Calculated properties

Task: estimate the r²SCAN+D3(BJ)-ATM result for a neutral Sn vacancy (next to 4 Cu) in Au2Cu3InSn6 (space group Cm) (36-atom supercell, elemental reference states) (remark: doubtful).
Answer: defect formation energy 0.34 eV

Task: estimate the HSE06 result for a neutral Ta vacancy (next to 8 W) in Ta4W3Ru (space group Pmmm) (32-atom supercell, elemental reference states) (remark: doubtful: it includes the strain energy of another functional's geometry).
Answer: defect formation energy 6.07 eV

Q: What does GGA-PBEsol give for a neutral Br vacancy (site 1 of 2) in CaIn2PbBr6 (space group R3) (30-atom cell, from the pure elements)?
A: The defect formation energy is 3.10 eV.

Q: What does optB86b-vdW give for a neutral Zr vacancy in Zr2Cr3Si (space group P63/mmc) (36-atom supercell, elemental reference states) (remark: doubtful: it includes the strain energy of another functional's geometry)?
A: The defect formation energy is 3.78 eV.

Q: What does r²SCAN+SOC give for a neutral N vacancy in Zr2ZnN (space group P63/mmc) (32-atom cell, from the pure elements) (remark: doubtful: it includes the strain energy of another functional's geometry)?
A: The defect formation energy is 4.60 eV.

Task: estimate the HSE06 result for neutral antisite Ni on the Cu sublattice (next to 8 Al, 5 Cu and 1 Ni) in PtNi2Cu3Al6 (space group P4mm) (48-atom supercell, elemental reference states) (remark: doubtful: it includes the strain energy of another functional's geometry).
Answer: defect formation energy -1.25 eV

Q: What does HSE06 give for a neutral Te vacancy (site 1 of 6) in Cd4HgZnTe6 (space group Cm) (36-atom supercell, elemental reference states)?
A: The defect formation energy is 2.93 eV.

Task: estimate the r²SCAN result for a neutral P vacancy (site 1 of 5) in In7P5As2 (space group P1) (28-atom cell, from the pure elements).
Answer: defect formation energy 2.89 eV

Q: What does r²SCAN+SOC give for neutral antisite Zr on the Hf sublattice in YHf2Zr3N6 (space group P-1) (36-atom supercell, elemental reference states) (remark: doubtful: it includes the strain energy of another functional's geometry)?
A: The defect formation energy is -0.13 eV.

Task: estimate the r²SCAN+D3(BJ)-ATM result for neutral antisite Al on the Rh sublattice in RhCu2Al4 (space group Cmmm) (42-atom supercell, elemental reference states) (remark: doubtful).
Answer: defect formation energy 3.13 eV

Task: estimate the optB88-vdW result for a neutral Ba vacancy in BaPt3Ni2 (space group P6/mmm) (36-atom supercell, elemental reference states) (remark: doubtful: it includes the strain energy of another functional's geometry).
Answer: defect formation energy 5.09 eV

Q: What does BLYP give for a neutral Mg vacancy in RbMgBi (space group P4/nmm) (24-atom supercell, elemental reference states) (remark: doubtful: it includes the strain energy of another functional's geometry)?
A: The defect formation energy is 1.72 eV.